GGA-PBEsol gives LiFeS2 (space group I-42d) a volume of 18.9 A^3/atom.

r²SCAN predicts that TiVGe (space group I4/mmm) (+6.75% shear strain between [100] and [001]) has a theoretical band gap Eg of 0.00 eV.

r2SCAN+D3(BJ)-ATM gives Ba2SrCu3As3 (space group R32) a N(E) within ~0.4 eV of EF of 0.223 states/eV per atom.

OFR2 gives Y2Pd5PtSi (space group Cm) a N(E) within ~0.2 eV of EF of 0.324 states/eV per atom.

HSE predicts that CuAlOSe (space group P4/nmm) has a N(E) within ~0.2 eV of EF of 0.104 states/eV per atom.

r²SCAN gives Ta6VFe (space group Cmmm) a magnetic moment of 0.11 μB/atom.

PET-OMat-S (machine-learned potential) gives Y2Pt5P2 (space group P4/mmm) a lowest optical phonon frequency at Γ (imaginary shown as negative) of 62.50 1/cm.

GGA-PBEsol gives Pb2GeO4 (space group Pnma) an E_f of -1.43 eV atom⁻¹.